| formula | symmetry | case | functional | remark | result |
|---|---|---|---|---|---|
| MoNbO5 | Amm2 | -1.2% equibiaxial strain in (001) | PBEsol | - | atomic volume 13.2 Å³ per atom |
| WNbC2 | Pmm2 | - | PBEsol | - | calculated band-gap energy 0.00 eV |
| Ca3SeTe2 | P-6m2 | - | PBEsol | - | c13 24.11 GPa; c33 92.54 GPa; c44 25.15 GPa; Poisson's ratio (Hill) 0.256; polycrystalline longitudinal sound velocity 4.226 km/s; speed of sound (shear waves, polycrystal) 2.419 km/s |
| MoW | Cmmm | (001) in-plane biaxial strain of +2%, no out-of-plane cell relaxation | MACE-MPA-0 (machine-learned potential) | - | strain energy 27.67 meV/atom; average in-plane normal stress (+ tensile, − compressive) 13.09 GPa |
| AlB5N6 | P-6m2 | - | HSEsol | - | calculated band-gap energy 3.98 eV |
| MoReSe4 | - | two-dimensional crystal | rev-vdW-DF2 | - | density of electronic states g(E) within roughly 0.2 eV on either side of the Fermi level 0.441 states/eV per atom |
| YLuO3 | P3m1 | - | r2SCAN | - | formation energy per atom -3.85 eV/atom |
| 4H-Ag | P63/mmc | started as P63/mmc | WC | doubtful: it includes the strain energy of another functional's geometry | energy relative to hcp -3.92 meV/atom |